First-principles data

[PBEsol ΔSCF on r²SCAN+rVV10 geometries] bare β-Si3N4(0001), surface Si atom (bonded to H and 3 N; 0.2 Å below the adsorbate-free surface's top heavy atom; one of 2 alike) beside reacted GeH4 (split into GeH3 (on N and Si) and H (on Si)), coverage 0.67 per nm² (remark: its lab check passed, but had no case like this; the surface is metastable, as it has a lower form; other products may be lower): core-level Si 2p3/2 binding energy (from the vacuum level of the adsorbate-free surface, calibrated to one measured line) = 107.06 eV, core-level Si 2p3/2 binding-energy shift (relative to the substrate's own line) = 0.33 eV